First-principles data

gaseous Si(O)HMe, name: hydrido(methyl)oxosilicon
functional: PBE0-D3(BJ)//ωB97X-D3(BJ)
remark: not checked against measurements
vertical ionization energy: 10.12 eV
adiabatic electron affinity: 0.62 eV
anion vertical detachment energy: 1.47 eV

gaseous ZrH4, name: zirconium tetrahydride
functional: PBE0-D3(BJ)//ωB97X-D3(BJ)
remark: not checked against measurements
vertical ionization energy: 10.70 eV
adiabatic ionization energy (the cation is rearranged): 8.09 eV
vertical electron affinity: 0.68 eV
adiabatic electron affinity: 0.95 eV
anion vertical detachment energy: 1.14 eV

gaseous Re(OH)2, name: dihydroxorhenium
functional: r2SCAN-D4//ωB97X-D3(BJ)
remark: not checked against measurements; includes a large, rough spin-orbit shift; a ground state's spin is unsure
vertical ionization energy: 7.96 eV
adiabatic electron affinity: 0.77 eV

gaseous Hf(SiH3)4, name: tetrakis(silyl)hafnium
functional: r2SCAN-D4//ωB97X-D3(BJ)
remark: not checked against measurements
vertical ionization energy: 8.53 eV
adiabatic ionization energy (the cation is rearranged): 6.73 eV
vertical electron affinity: 1.92 eV
adiabatic electron affinity: 2.23 eV
anion vertical detachment energy: 2.37 eV

gaseous Co(NH2), name: amidocobalt
functional: PBE0-D3(BJ)//ωB97X-D3(BJ)
remark: not checked against measurements
vertical ionization energy: 7.34 eV
adiabatic ionization energy: 7.18 eV
vertical electron affinity: 0.88 eV
adiabatic electron affinity: 0.93 eV
anion vertical detachment energy: 0.94 eV

gaseous GaH2(OMe), name: dihydrido(methoxo)gallium
functional: PBE0-D3(BJ)//ωB97X-D3(BJ)
remark: not checked against measurements
vertical ionization energy: 10.09 eV
adiabatic ionization energy: 9.22 eV
adiabatic electron affinity: 0.30 eV
anion vertical detachment energy: 1.13 eV

gaseous Ni(C2Me2)(CO)2, name: (2-butyne)dicarbonylnickel
functional: ωB97M-V//ωB97X-D3(BJ)
remark: not checked against measurements; the double hybrid and the other functionals disagree
vertical ionization energy: 7.65 eV
adiabatic ionization energy: 6.99 eV

gaseous Sn(CH2Ph)Cl3, name: (benzyl)trichlorotin
functional: ωB97M-V//ωB97X-D3(BJ)
remark: not checked against measurements
vertical ionization energy: 8.94 eV
adiabatic ionization energy: 8.59 eV
vertical electron affinity: 0.42 eV
adiabatic electron affinity: 1.91 eV
anion vertical detachment energy: 3.44 eV